* Al$_4$LiPd in No. 166, at a pressure of 7.5 GPa: DFT-PBE density of states within about 0.2 eV of the Fermi level 0.348 states/eV per atom
* InSc$_2$PAs$_2$ in No. 187: DFT-PBEsol density of states within about 0.2 eV of the Fermi level 0.262 states/eV per atom